Simulation summary

alpha-iron was studied in BLYP, where its bulk modulus equals 169 GPa. Experiment gives Fe (Im-3m) a bulk modulus of 170 GPa (293 K). Within BLYP, alpha-titanium silicon carbide is found to have a bulk modulus of 166 GPa. Measurements on it find a bulk modulus of 206 GPa (MAX phase).